First-principles data

compound; symmetry; case; theory; remark; result
niobium oxyphosphate; P4/nmm; -0.8% biaxial strain in the (100) plane; DFT-r2SCAN; -; lowest Γ-point phonon frequency excluding acoustic modes (imaginary reported as negative) -55.74 1/cm
Co1 Fe2 Zn1; P4mm; -; DFT-HSE06; -; lowest Γ-point phonon frequency excluding acoustic modes (imaginary reported as negative) 164.4 1/cm
Mo1 Nb6 Pt1; Pm-3; -; DFT-PBEsol; -; "lowest Γ-point phonon frequency excluding acoustic modes (imaginary reported as negative) 115.0 1/cm; electron-phonon coupling strength λ 0.816; mean free path of electrons at 300 K 2.045 nm"
ordered In0.5Ga0.5As0.25Sb0.75; P-4m2; -; DFT-HSE06; -; lowest Γ-point phonon frequency excluding acoustic modes (imaginary reported as negative) 45.78 1/cm
ordered Sn0.1Si0.3Ge0.6; Cm; at 4 GPa; DFT-HSE06; -; lowest Γ-point phonon frequency excluding acoustic modes (imaginary reported as negative) 69.02 1/cm
Ga4 Pt3 Y1; P4/mmm; -; PET-OMat-S (machine-learned potential); -; lowest Γ-point phonon frequency excluding acoustic modes (imaginary reported as negative) 52.89 1/cm
TiAg; Pmma; -1.2% biaxial strain in the (010) plane; DFT-HSE06; -; lowest Γ-point phonon frequency excluding acoustic modes (imaginary reported as negative) 91.35 1/cm
ordered Ge0.25Si0.75; I-42d; -; GFN1-xTB (tight binding); -; lowest Γ-point phonon frequency excluding acoustic modes (imaginary reported as negative) 94.13 1/cm
Si2 Ti1 W1; P2_1/m; -; PET-OMat-S (machine-learned potential); -; lowest Γ-point phonon frequency excluding acoustic modes (imaginary reported as negative) 114.7 1/cm
Ge2PtS2Te; P3m1; -; DFT-r2SCAN; -; lowest Γ-point phonon frequency excluding acoustic modes (imaginary reported as negative) -58.61 1/cm
Nb1 Pt3; Pm-3m; on the lattice of NbRh3; optPBE-vdW; -; lowest Γ-point phonon frequency excluding acoustic modes (imaginary reported as negative) 124.2 1/cm
Ga1 O1 Sc2 Zr1; P4/mmm; -; MACE-MPA-0 (machine-learned potential); -; lowest Γ-point phonon frequency excluding acoustic modes (imaginary reported as negative) 128.8 1/cm
Ru1 Ta5; C2/m; -; DFT-HSE06; -; lowest Γ-point phonon frequency excluding acoustic modes (imaginary reported as negative) 121.2 1/cm
zinc-blende CdTe; F-43m; -1.6% uniaxial strain along [110]; DFT-r2SCAN; -; lowest Γ-point phonon frequency excluding acoustic modes (imaginary reported as negative) 136.6 1/cm
Sr2Sc3InO8; Cm; +2.25% biaxial strain in the (100) plane; SevenNet-0 (machine-learned potential); -; lowest Γ-point phonon frequency excluding acoustic modes (imaginary reported as negative) 73.95 1/cm
As1 Ge1 Li1; R-3m; -; r2SCAN+rVV10; -; lowest Γ-point phonon frequency excluding acoustic modes (imaginary reported as negative) 60.62 1/cm
Co2 Ga1 Li1 O4; I-42m; -; DFT-PBEsol; not the ground state; lowest Γ-point phonon frequency excluding acoustic modes (imaginary reported as negative) 133.9 1/cm
platinum monoboride; P6_3/mmc; -; PET-OMat-S (machine-learned potential); -; lowest Γ-point phonon frequency excluding acoustic modes (imaginary reported as negative) 115.5 1/cm
Cu2 La1 Ni3; P6/mmm; +2.4% biaxial strain in the (0001) plane; PET-OMat-S (machine-learned potential); -; lowest Γ-point phonon frequency excluding acoustic modes (imaginary reported as negative) 52.70 1/cm
wolframite-type zinc molybdate; -; +1.5% uniaxial strain along [001]; DFT-PBEsol; -; lowest Γ-point phonon frequency excluding acoustic modes (imaginary reported as negative) 88.96 1/cm
V1 W1; Fd-3m; -0.75% biaxial strain in the (111) plane; DFT-r2SCAN; -; lowest Γ-point phonon frequency excluding acoustic modes (imaginary reported as negative) 193.3 1/cm
As1 Au1 Ba2; R-3m; -; PET-OMAD-S (machine-learned potential); -; "lowest Γ-point phonon frequency excluding acoustic modes (imaginary reported as negative) 56.46 1/cm; mean κ_lat (T = 300 K) 1.310 W/mK; lattice thermal conductivity perpendicular to the c axis at 300 K 1.367 W/mK; lattice thermal conductivity parallel to c (300 K) 1.195 W/mK; isotopically pure lattice thermal conductivity κ_pure at 300 K, averaged over x, y and z 1.310 W/mK"
B1 Br2 Mg1 O3 Rb1 Zn1; R3; -; DFT-r2SCAN; -; "lowest Γ-point phonon frequency excluding acoustic modes (imaginary reported as negative) 32.65 1/cm; mean clamped-ion dielectric constant 2.413; polarization-averaged long-wavelength refractive index 1.553; birefringence Δn (ne − no) 0.017"
In1 Mn1 Pd2; Fm-3m; -1.5% biaxial strain in the (001) plane; MACE-MPA-0 (machine-learned potential); -; lowest Γ-point phonon frequency excluding acoustic modes (imaginary reported as negative) 108.2 1/cm